Calculated properties

Within the study of doping limits (r²SCAN+rVV10, against HSE06's band edges), chalcopyrite ZnGeAs2 [I-42d] is found to have an E_CBM − E_pin for n-type doping of 0.13 eV and an E_F − E_V at the p-type doping limit of -0.42 eV.